First-principles data

PBEsol (partly with r2SCAN force constants) + T-matrix and Boltzmann transport gives the point defect Ca_Si in 4H-silicon carbide (4H polytype, quasi-cubic (k) Si site, charge +1, 3 unpaired electrons, no free-carrier scattering, 1e20 defects/cm³, 300 K, relaxation-time approximation) (remark: the same calculation in r2SCAN missed its lab check on dopants that give free carriers; the defect's scattering is probably a little low; leaves out scattering by the defect's spin or reorientation; from a small supercell, whose images affect the defect strongly) a phonon frequency (below which 50% of the heat is carried) of 2.6 THz and a phonon mean free path (below which 50% of the heat is carried) of 1000 nm.